First-principles data

Q: What does DD-r2SCAN give for a Ti dopant on a Hf site neighboring a vacant O site in monoclinic HfO2 (space group P21/c) (on the O site with 4 Hf neighbours at a mean 2.20 Å, net spin 1 μB at charge -1 and 2 μB at charge -2) (remark: such values missed their lab check)?
A: The relaxation energy (charge -1, from the geometry of charge -2) is 0.86 eV, the Huang Rhys factor (charge -1, from the geometry of charge -2) is 17, the effective phonon energy (charge -1, along the -1/-2 configuration coordinate) is 43 meV, the relaxation energy (charge -2, from the geometry of charge -1) is 0.83 eV, the Huang Rhys factor (charge -2, from the geometry of charge -1) is 17 and the effective phonon energy (charge -2, along the -1/-2 configuration coordinate) is 41 meV.

Task: estimate the HISS result for a P dopant on a Si site neighboring a vacant Si site in alpha-quartz O2Si (net spin 1 μB at charge 0 and 0 μB at charge -1, in a metastable form at charge 0) (remark: such values missed their lab check).
Answer: relaxation energy (charge 0, from the geometry of charge -1) 1.51 eV, Huang Rhys factor (charge 0, from the geometry of charge -1) 25, effective phonon energy (charge 0, along the 0/-1 configuration coordinate) 52 meV, relaxation energy (charge -1, from the geometry of charge 0) 2.00 eV, Huang Rhys factor (charge -1, from the geometry of charge 0) 30 and effective phonon energy (charge -1, along the 0/-1 configuration coordinate) 62 meV

Q: What does HSE06 give for a Ge dopant on an Al site in corundum (Al2O3) (net spin 1 μB at charge 0 and 0 μB at charge -1) (remark: one charge is never the lowest (negative U); such values missed their lab check)?
A: The relaxation energy (charge 0, from the geometry of charge -1) is 1.66 eV, the Huang Rhys factor (charge 0, from the geometry of charge -1) is 29, the effective phonon energy (charge 0, along the 0/-1 configuration coordinate) is 51 meV, the relaxation energy (charge -1, from the geometry of charge 0) is 1.78 eV, the Huang Rhys factor (charge -1, from the geometry of charge 0) is 31 and the effective phonon energy (charge -1, along the 0/-1 configuration coordinate) is 50 meV.

Task: estimate the DD-r2SCAN result for In on Si's site next to interstitial Fe in diamond cubic Si (space group Fd-3m) (net spin 4 μB at charge +1 and 3 μB at charge 0) (remark: such values missed their lab check).
Answer: relaxation energy (charge +1, from the geometry of charge 0) 0.07 eV, Huang Rhys factor (charge +1, from the geometry of charge 0) 3.6, effective phonon energy (charge +1, along the +1/0 configuration coordinate) 21 meV, relaxation energy (charge 0, from the geometry of charge +1) 0.08 eV, Huang Rhys factor (charge 0, from the geometry of charge +1) 3.5 and effective phonon energy (charge 0, along the +1/0 configuration coordinate) 21 meV

Q: What does r2SCAN give for a Mg dopant on a Si site neighboring a Mg dopant on a Si site in 4H-CSi (on the hexagonal site of Si and the quasi-cubic site of Si, net spin 5 μB at charge +1 and 4 μB at charge 0, in a metastable form at charge 0) (remark: the spin is unsure; one charge would lose its carrier to a band; such values missed their lab check)?
A: The relaxation energy (charge +1, from the geometry of charge 0) is 0.15 eV, the Huang Rhys factor (charge +1, from the geometry of charge 0) is 1.9, the effective phonon energy (charge +1, along the +1/0 configuration coordinate) is 55 meV, the relaxation energy (charge 0, from the geometry of charge +1) is 0.15 eV, the Huang Rhys factor (charge 0, from the geometry of charge +1) is 1.8 and the effective phonon energy (charge 0, along the +1/0 configuration coordinate) is 55 meV.

Task: estimate the r2SCAN result for a C dopant on an O site in monoclinic O2Zr (on the O site with 3 Zr neighbours at a mean 2.09 Å, net spin 1 μB at charge +3 and 2 μB at charge +2) (remark: it has rearranged away from the named sites; one charge is never the lowest (negative U); the spin is unsure; such values missed their lab check).
Answer: relaxation energy (charge +3, from the geometry of charge +2) 1.89 eV

Q: What does HSE06 give for a P dopant on a Se site in SeZn (net spin 0 μB at charge +1 and 1 μB at charge 0) (remark: from an extrapolated curve; such values missed their lab check)?
A: The relaxation energy (charge +1, from the geometry of charge 0) is 0.75 eV.

Q: What does DD-r2SCAN give for a Cr dopant on a Hf site in ordered Hf0.5Zr0.5O2 (space group Pc) (net spin 3 μB at charge -1 and 4 μB at charge -2) (remark: such values missed their lab check)?
A: The relaxation energy (charge -1, from the geometry of charge -2) is 1.48 eV, the Huang Rhys factor (charge -1, from the geometry of charge -2) is 30, the effective phonon energy (charge -1, along the -1/-2 configuration coordinate) is 45 meV, the relaxation energy (charge -2, from the geometry of charge -1) is 1.45 eV, the Huang Rhys factor (charge -2, from the geometry of charge -1) is 36 and the effective phonon energy (charge -2, along the -1/-2 configuration coordinate) is 36 meV.